First-principles data

A C atom (bonded to 1 H at 1.08 Å, 1 C at 1.55 Å and 2 Si at 1.85 to 1.93 Å; 1.2 Å from the defect's centre; 1.5 Å into the 4H-SiC from the interface at the Si face (0001) of 4H-SiC) at a regular C-C bond with added 2 F (charge 0; 0.4 Å into the 4H-SiC from the interface at the Si face (0001) of 4H-SiC) in a stack of SiO2/4H-SiC (polar faces, model 4) was studied in PBEsol ΔSCF on HSE06 geometries (remark: atoms' shifts narrowly missed their lab check; one small model of the interface; a bond of the stack has broken; the named bond stays whole, and another breaks), where its C 1s core-level shift (CLS) referenced to the same atom in the defect-free cell equals -0.32 eV, its C 1s ΔBE, initial-state part (with defect minus without, same atom) equals -0.63 eV and its ΔE_B^final(C 1s), screening term only, vs. the same atom without the defect equals 0.31 eV. Within PBEsol on HSE06 geometries, an oxygen atom occupying a nitrogen lattice site next to a zirconium atom occupying an aluminum lattice site in AlN (charge -1, spin 1/2, about Cs symmetry, nucleus: Zr with 1 O at 2.11 Å and 4 N at 2.11 to 2.80 Å, part of the defect and with the most spin) (remark: not checked against measurements) is found to have an e²qQ/h (⁹¹Zr) of 25.8 MHz. The reaction O-Al(OMe)2* + H2O → O-Al(OH)(OMe)* + MeOH (co-reactant's ligand exchange; following O-H* + Al(OMe)3 → O-Al(OMe)2* + MeOH; the grafted Al is bonded to one O and one OH of the surface) on α-cristobalite SiO2(101) with 4.9 single silanols per nm² (1.63 nm² cell) was studied in HSE06-D3(BJ)//r2SCAN+rVV10 with a ωB97M-V cluster correction (remark: not checked against measurements), where its binding energy of the reactant to the surface (negative if bound) equals -0.92 eV, its ΔE from infinitely separated reactants to infinitely separated products equals 1.11 eV, its energy change on going from infinitely separated reactants to surface-bound products, before any desorb equals -0.70 eV and its energy required to desorb the gaseous product equals 1.81 eV. Within HSE06 + one-dimensional multiphonon theory, a titanium atom occupying a gallium lattice site next to an oxygen-site vacancy in monoclinic Ga2O3 (mean bond lengths 2.00 Å to the 6 O neighbours of the Ga site and 1.87 Å to the 3 Ga neighbours of the O site, net magnetization 0 μB at charge +1 and 1 μB at charge 0) (remark: the pair isn't bound at some charges; such values missed their lab check badly, and real capture can be far faster) is found to have an electron trapping cross-section at 300 K, direct multiphonon mechanism, trap charge +1 before capture of 2.7e-14 cm², an electron trapping cross-section at 150 K, direct multiphonon mechanism, trap charge +1 before capture of 5.6e-14 cm², an electron trapping cross-section at 450 K, direct multiphonon mechanism, trap charge +1 before capture of 1.7e-14 cm², a direct multiphonon electron capture coefficient at 300 K for the defect in charge state +1 of 6e-07 cm³/s and an E_a of the electron capture cross section around 300 K, defect initially in charge state +1 of -0.03 eV.